First-principles data

| formula | space group | case | method | remark | result |
|---|---|---|---|---|---|
| alpha-GeSe | Pnma | point defect H_i, atoms exchanged with reservoirs of the pure elements | r2SCAN+rVV10 with HSE06 band edges | not checked against measurements | formation energy with Fermi level in mid gap 0.64 eV; most stable charge with Fermi level in mid gap 1 e |
| an O vacancy with 2 N in place of 2 O beside it near the interface of amorphous HfO2 on amorphous In2O3 | - | 5.4 Å into the amorphous HfO2 from interface 1 | HSE | one site in one model; a metastable level; a nearby site is lower; a lower state of another sort isn't counted; this method missed its lab check | transition level above valence band of amorphous In2O3 (+1/0) 1.44 eV |
| diamond cubic Si | Fd-3m | Se on Si's site next to Se on Si's site, net spin 1 μB at charge +1 and 0 μB at charge 0 | DD-r2SCAN + one-dimensional multiphonon theory with HSE06 coupling | from an extrapolated curve; other routes probably dominate; such values missed their lab check badly, and real capture can be far faster | direct multiphonon capture cross-section at 300 K (electron capture at charge +1) 8.9e-18 cm² |
| scission of surface-bound CHCO into surface-bound CH and CO on Rh(111) | - | - | optB88-vdW//rev-vdW-DF2 | the same calculation in rev-vdW-DF2 missed its lab check | activation barrier from the adsorbed reactant 0.32 eV |
| amorphous Ga-Zn-O with Ga:Zn = 1:2 | - | O atom (neighbours Zn at 1.94 Å (which has 4 O), Zn at 1.99 Å (4 O), Zn at 2.02 Å (4 O), Zn at 2.06 Å (5 O); 2.35 Å from the defect) at interstitial H (charge 0; as H on metal; nearest metals Zn at 1.7 Å, Zn at 1.8 Å, Zn at 1.9 Å, Zn at 2.8 Å and Zn at 3.5 Å) | r²SCAN | a learned potential made the glass; the structure isn't a minimum in HSE06; this form is never the stable one in HSE06 | isotropic ¹⁷O hyperfine coupling -49.2 MHz; principal ¹⁷O hyperfine value (smallest in size) -25.0 MHz; principal ¹⁷O hyperfine value (middle in size) -25.3 MHz; principal ¹⁷O hyperfine value (largest in size) -97.3 MHz |
| AbC AcB-stacked antiparallel bilayer PtS2 | - | biaxial strain of -2%, stacking sequence read from the bottom up, capital letters denote anions | HSE06 on r2SCAN+rVV10 geometries | not checked against measurements | calculated band gap 2.06 eV |
| CuAl2 | I4/mcm | Ti on Cu's site | PBEsol on r2SCAN geometries | not checked against measurements | solution energy (against bulk Ti and bulk Cu) 1.22 eV |
| pseudomorphic Rh film on Cu(110) | - | - | r2SCAN+rVV10 | - | biaxial misfit strain (positive if stretched) (against its own fcc (110)) -6.0 % |
| Si(CH3)(OH)2–OSiH3 + H2SO4 (aqueous Si–O cleavage, low-k organosilicate cluster model) | - | associative reaction path, 1 M etchant as a preformed complex, 3 added explicit waters | B3LYP-D4/C-PCM | this method missed its lab check | Gibbs energy rise at 25 °C (between the two points that set ωB97M-V's barrier) 79.2 kJ/mol |
| pair of neutral Co and Hg atoms in vacuum | - | pair energy minus the sum of the isolated-atom energies, lowest state found | scalar-relativistic MP2 | not checked against measurements; less sure, as one determinant describes the pair poorly | interaction energy (0.9 Å apart) 277.3 eV; interaction energy (1 Å apart) 174.9 eV; interaction energy (1.1 Å apart) 113.2 eV; interaction energy (1.5 Å apart) 19.93 eV |
| Li5Ni3N3 | P-62m | - | RPBE | not checked against measurements | ballistic conductance per area (across the (0001) plane) 1.22 ×10¹⁵ S/m²; ballistic conductance per area (across the (10-10) plane) 0.113 ×10¹⁵ S/m²; ballistic conductance per area (across the (11-20) plane) 0.117 ×10¹⁵ S/m²; ballistic conductance per area (across the (10-11) plane) 1.04 ×10¹⁵ S/m²; ballistic conductance per area (mean over all planes) 0.620 ×10¹⁵ S/m² |
| one Xe atom on free-standing graphene with a six-atom hole (one ring) whose 6 rim atoms each carry one H | - | - | transition-state theory on rev-vdW-DF2 on r2SCAN+rVV10 geometries | not checked against measurements; rough, by a factor of ten or more; no tunnelling | log10 of the rate of crossing the barrier through the sheet in s⁻¹ (per opening, from the gas at 1 bar, 25 °C) -60.3; log10 of the rate of crossing the barrier through the sheet in s⁻¹ (per opening, from the gas at 1 bar, 400 °C) -23.6 |
| gaseous P(NH2)2 | - | name: diamidophosphorus | r2SCAN-D4//ωB97X-D3(BJ) | not checked against measurements | vertical ionization energy 6.83 eV; adiabatic ionization energy 6.12 eV; adiabatic electron affinity 0.17 eV; anion vertical detachment energy 0.59 eV |
| (0001) face of alpha-quartz SiO2 bearing 9.7 geminal silanols per square nanometer | - | etch step (*O)2SiF2 + HCl(g) + H2O(g) → (*O)SiClF2 + *OH + H2O(g) (HCl breaking the Si-O back bond, with H2O as the proton's relay), cell area 1.44 nm² | HSE06-D3(BJ)//r2SCAN+rVV10 | not checked against measurements | reaction energy (from the separated reactants to the separated products) 0.66 eV; reaction energy (from the separated reactants to the separated products, at the best site found) 0.21 eV; reaction energy (from the separated reactants to the adsorbed products, before desorption) 0.10 eV |
| Pd2Si | P-62m | isolated 0.65 nm thick (11-20) slab, 10 atomic layers thick, different top and bottom surfaces, top Pd-terminated and truncated 0.44 Å above the next Pd layer down | RPBE on rescaled r2SCAN geometries | - | density of states at the Fermi level 0.349 states/(eV atom) |
| the gas-phase reaction SiMe3(iPr) → SiHMe3 + propene | - | - | ωB97M-V//PBE0-D3(BJ) | not checked against measurements | reaction enthalpy at 298 K 115.1 kJ/mol; Gibbs energy of reaction at 298 K and 1 bar 66 kJ/mol; Gibbs energy of reaction at 500 K and 1 bar 31 kJ/mol; Gibbs energy of reaction at 700 K and 1 bar -2 kJ/mol |